DFT results

[r²SCAN+rVV10 on rescaled PBEsol geometries] titanium(III) nitride [No. 225], densely packed B-step with triangular microfacets on the Ti termination of the (111) surface, unreconstructed, one layer high, from the vicinal (553) surface with terraces 11.2 Å wide, second lowest-energy edge termination in PBEsol at midway chemical potentials, whose least coordinated atom is Ti with 2 neighbours, with 0.33 fewer N atoms per period than the crystal and its terraces would have (remark: run without spin, though a magnetic state lies lower; such dipoles came out smaller than the few measured ones): dipole moment per step-edge period μ_step (positive for a work function decrease) = 0.558 D
[DFT (PBEsol)] Ir [Fm-3m], step along [1-12] on the (110) surface, unreconstructed, one layer high, from the vicinal (7 5 -1) surface with terraces 6.6 Å wide (remark: rough, as it depends on the slab's thickness; such dipoles came out smaller than the few measured ones): dipole moment per step-edge period μ_step (positive for a work function decrease) = -0.029 D